r2SCAN + T-matrix and Boltzmann transport predicts that Na on C's site in 3C-SiC in F-43m (charge +3, Na relaxed off the site, no free-carrier scattering, 1e20 defects/cm³) (remark: this method missed its lab check on dopants that give free carriers; rough, as an atom is too loosely held to be harmonic) has a LTC at 300 K with the defect modelled solely by its mass difference ΔM of 462 W/(m K).